First-principles data

LDA gives polar Pca2₁ Hf0.5Zr0.5O2 containing Ba on 3.12% of cation sites together with compensating O-site vacancies on 1.56% of O sites (epitaxially strained to the (001) plane of the polar phase at +3% biaxial strain, in its own lowest-energy orientation, single Zr16Hf15BaO63 SQS) (remark: not checked against measurements) an energy relative to the polar Pca21 film of -25.7 meV per formula unit.
r2SCAN predicts that HfO2 in the tetragonal P42/nmc structure with La replacing 12.5% of the cations, charge-balanced by vacancies on 3.12% of the O sites (epitaxially strained to the (001) plane of the polar phase at +2% biaxial strain, in its own lowest-energy orientation, single Hf28La4O62 SQS) (remark: the same calculation in r2SCAN+rVV10 missed its lab check; the polar phase is strongly distorted; the tetragonal cell is distorted, and is tetragonal only on average) has an energy relative to the polar Pca21 film of -11.9 meV per formula unit.
r2SCAN gives Hf0.5Zr0.5O2 in the tetragonal P42/nmc structure with Sr replacing 6.25% of the cations, charge-balanced by vacancies on 3.12% of the O sites (epitaxially strained to the (111) plane of the polar phase at +2% biaxial strain, in its own lowest-energy orientation, single Hf15Zr15Sr2O62 SQS) (remark: the same calculation in r2SCAN+rVV10 missed its lab check; the tetragonal cell is distorted, and is tetragonal only on average) an energy relative to the polar Pca21 film of -12.1 meV per formula unit.
r2SCAN+rVV10 gives (La, Ta) co-doped monoclinic ZrO2 (P21/c) with 6.25% La and 6.25% Ta on the cation sites (epitaxially strained to the (001) plane of the polar phase at 0% biaxial strain, in its own lowest-energy orientation, single Zr28La2Ta2O64 SQS) (remark: not checked against measurements) an energy relative to the polar Pca21 film of -12.5 meV per formula unit.
r2SCAN predicts that HfO2:La (6.25 cat%) in the monoclinic P21/c phase with compensating V_O on 1.56% of sites (epitaxially strained to the (001) plane of the polar phase at -3% biaxial strain, in its own lowest-energy orientation, single Hf30La2O63 SQS) (remark: not checked against measurements) has an energy relative to the polar Pca21 film of -22.2 meV per formula unit.
LDA predicts that polar Pca2₁ ZrO2 containing Er on 6.25% of cation sites together with compensating O-site vacancies on 1.56% of O sites (epitaxially strained to the (001) plane of the polar phase at -2% biaxial strain, in its own lowest-energy orientation, single Zr30Er2O63 SQS) (remark: not checked against measurements) has an energy relative to the polar Pca21 film of -25.3 meV per formula unit.
r2SCAN+rVV10 gives polar orthorhombic (Pca21) Hf0.5Zr0.5O2 with Zn on 3.12% of the cation sites and compensating vacancies on 1.56% of the O sites (clamped to the polar phase's (111) plane at -2% biaxial strain, in its own lowest orientation, one quasi-random Zr16Hf15ZnO63 cell) (remark: not checked against measurements) an energy relative to the polar Pca21 film of 0.0 meV per formula unit.
PBEsol gives polar orthorhombic (Pca21) ZrO2 with La on 6.25% of the cation sites and compensating vacancies on 1.56% of the O sites (clamped to the polar phase's (001) plane at -2% biaxial strain, in its own lowest orientation, one quasi-random Zr30La2O63 cell) (remark: not checked against measurements) an energy relative to the polar Pca21 film of -22.0 meV per formula unit.